When Fe3MgSn2 [P6/mmm, no. 191] is calculated with HSE06, the calculated electronic band gap is 0.00 eV. We ran HSE06 on Mg2Zn3S2Te3 [R3m] and found that its calculated electronic band gap is 1.59 eV. We ran CAM-B3LYP on MgSiPAs [I212121, no. 24] and found that its calculated electronic band gap is 4.60 eV. We ran HSE06 on TiPdSi [P-6m2, no. 187] (on the lattice of ScPdSi) and found that its calculated electronic band gap is 0.00 eV. We ran r2SCAN+rVV10 on Li2AgIn [F-43m] and found that its calculated electronic band gap is 0.00 eV. We ran HSE12s on Hf3N [P6322, no. 182] and found that its calculated electronic band gap is 0.00 eV. We ran optB88-vdW on PdGeSi [I4mm] and found that its calculated electronic band gap is 0.00 eV. We ran HSE06 on FeMn4 [I4/m, no. 87] (remark: not the ground state; doubtful) and found that its calculated electronic band gap is 0.00 eV. When Zr6WPt [I4/mmm, no. 139] (on the lattice of Nb6WPt) is calculated with HSE06, the calculated electronic band gap is 0.00 eV. When Nb2CSe2 [C2/m, no. 12] is calculated with rVV10, the calculated electronic band gap is 0.00 eV. When Cs2NaLiSe2 [P-4m2, no. 115] is calculated with HSE06, the calculated electronic band gap is 3.35 eV. When Sn5Si2C [P3m1, no. 156] (at 2 GPa) is calculated with HSE06, the calculated electronic band gap is 0.00 eV.